First-principles data

clean Mo(110), surface Mo atom (bonded to 10 Mo, and to N of the adsorbate; 0.1 Å above the adsorbate-free surface's top heavy atom) beside the adsorbed product of the step NMe2* → MeN=CH2* + H* (earlier: NMe2 is adsorbed alone), surface concentration Γ = 0.89 nm⁻²; RPBE ΔSCF on r2SCAN+rVV10 geometries (remark: its lab check passed, but had no case like this; the product may have lower forms); core-level Mo 3d5/2 binding energy (from the Fermi level, calibrated to one measured line) 227.80 eV; core-level Mo 3d5/2 binding-energy shift (relative to the substrate's own line) -0.10 eV
CoCl2(10-14), reaction Co* + PEt3(g) → Co(PEt3)* at a top Co atom (originally bonded to 5 Cl), 1.49 nm² cell; HSE06-D3(BJ)//r2SCAN+rVV10 (remark: not checked against measurements; another spin state is close in energy); reaction energy of the ligand's uptake -1.63 eV
splitting of a free RuH2F2 molecule into neutral RuHF2 and H fragments; r2SCAN-D4//ωB97X-D3(BJ) (remark: not checked against measurements); bond dissociation energy at 0 K 2.51 eV
gas-phase dissociation RhCp(py)⁻ (rearranged) → Rh(py)⁻ (rearranged) + Cp, py: pyridine; ωB97M-V//ωB97X-D3(BJ) (remark: not checked against measurements); dissociation energy at 0 K 3.71 eV
gas-phase reaction B(iPr)3 → BH(iPr)2 + propene; transition-state theory on PBE0-D3(BJ) (remark: not checked against measurements; the saddle lies below the separated products); log10 of the high-pressure rate constant in s⁻¹ (200 °C) -1.8; log10 of the high-pressure rate constant in s⁻¹ (300 °C) 0.8; log10 of the high-pressure rate constant in s⁻¹ (400 °C) 2.6
rutile tin dioxide [P4_2/mnm], O-site N (N_O), charge-state-specific ground-state geometry; DFT (r2SCAN) (remark: not checked against measurements); relaxation volume (charge 0) 3.0 Å³
aqueous reaction of the OH⁻ anion with Zn(OH)(H2O)2-OSn(OH)3 (a model cluster for oxides of In, Ga, Zn or Sn, including IGZO and ITO) that breaks the Zn-O bond, hydrolysis reaction, 3 additional explicit waters, etchant concentration 1 mol/L; ωB97M-V/SMD//B3LYP-D4 (remark: this method missed its lab check; the metal has fewer neighbors than in many solids, so may react far more easily than its film; the metal may hold too few waters; ωB97M-V's barriers on metals are below measured ones; forms with a further bridge, which can be much lower, were left out); Gibbs energy barrier at 25 °C (largest rise from the reactants or any minimum reached first) 59.7 kJ/mol; log10 of the Eyring rate per bond in s⁻¹ (25 °C, 1 mol/L of etchant) 2.3
splitting of a free CH2F molecule into neutral CH2 and F fragments; PBE0-D3(BJ)//ωB97X-D3(BJ) (remark: not checked against measurements); bond dissociation energy at 0 K 5.12 eV
wurtzite Zn0.67Mg0.33O with Hf on 2.08% of the cation sites and compensating vacancies on 2.08% of the cation sites, stress-free, one quasi-random Zn30Mg16HfO48 cell, single domain; DFT (LDA) (remark: not checked against measurements); elastic constant C11 202 GPa; elastic constant C12 124 GPa; elastic constant C13 109 GPa; elastic constant C33 147 GPa; elastic constant C44 42 GPa
the gas-phase dissociative ionization e⁻ + SiFCl2Br → SiFClBr⁺ + Cl + 2 e⁻; CCSD(T)//ωB97X-D3(BJ) (remark: not checked against measurements); thermochemical threshold energy at 0 K 12.75 eV
otherwise H-covered 4H-SiC(000-1), reaction SiH2Cl2(g) → SiH2Cl* + Cl* (dissociative adsorption) at two neighbouring top atoms (bare C and bare C), surface supercell of 0.98 nm²; HSE06-D3(BJ)//r2SCAN+rVV10 (remark: not checked against measurements); adsorption energy before reaction (negative if bound) -0.53 eV; reaction energy (from the separated reactants to the product) -3.26 eV
ZrCl3 + H⁻ channel of DEA to gaseous ZrHCl3; ωB97M-V//ωB97X-D3(BJ) (remark: not checked against measurements); thermochemical threshold energy at 0 K 2.15 eV
gaseous ReMe4⁺, cation of: tetramethylrhenium; ωB97M-V//ωB97X-D3(BJ); ground-state spin multiplicity 3
amorphous In-Ga-Zn oxide (In:Ga:Zn = 10:1:1), O atom (neighbours In at 2.16 Å (which has 5 O), In at 2.17 Å (4 O), In at 2.20 Å (5 O), In at 2.28 Å (6 O); 2.92 Å from the defect) at an O vacancy (charge +1; the missing O was bonded to 3 In; nearest metals In at 2.0 Å, In at 2.2 Å, In at 2.3 Å, In at 3.1 Å and In at 3.6 Å); HSE06 on r2SCAN geometries (remark: not checked against measurements; a learned potential made the glass; it may ionize in a larger cell; this form is never the stable one in HSE06); isotropic ¹⁷O hyperfine coupling -65.3 MHz; principal ¹⁷O hyperfine value (smallest in size) -56.1 MHz; principal ¹⁷O hyperfine value (middle in size) -56.3 MHz; principal ¹⁷O hyperfine value (largest in size) -83.6 MHz
amorphous InGaZnO4 (cooled at 3 K/ps), O atom (bonded to 2 In and 1 Ga; 3.28 Å from the defect) at an O vacancy holding one H (charge -1; as H on metal; the missing O was bonded to 3 In; nearest metals In at 1.9 Å, In at 1.9 Å, In at 2.0 Å, Zn at 2.9 Å and Ga at 3.5 Å); DFT (r2SCAN) (remark: such values missed their lab check; a learned potential made the glass; metals trap two of the electrons, and in HSE06 such forms are almost never as stable as charge +1; includes a lasting rearrangement of the glass); quadrupole coupling C_Q of ¹⁷O 5.28 MHz; field-gradient asymmetry η 0.56
the gas-phase dissociative ionization e⁻ + SnCl3(NC4H8) → SnCl2(NC4H8)⁺ + Cl + 2 e⁻, ligand: pyrrolidino; ωB97M-V//ωB97X-D3(BJ) (remark: not checked against measurements); thermochemical threshold energy at 0 K 11.17 eV